First-principles data

A two-dimensional structure of stannous oxide (SnO) (space group Pmn2_1, orthorhombic) (2-layer) was studied in r²SCAN+rVV10, where its EA equals 3.10 eV. When SnO (P4/nmm) is measured, the electron affinity is 3.8 eV (printed film about 4 nm thick, UPS).

Within r2SCAN meta-GGA, InGaS2Te (010) (space group Imm2, orthorhombic) (15.0 Å thick film) is found to have an EA of 3.37 eV.

Within DFT (PBE), CaHfO2F2 (11-20) (space group R3m, rhombohedral) (3.7 Å thick film) is found to have an EA of 1.41 eV.

A two-dimensional structure of HgI2-type zinc dichloride (3-layer) was studied in PBE+D3(BJ), where its EA equals 3.70 eV.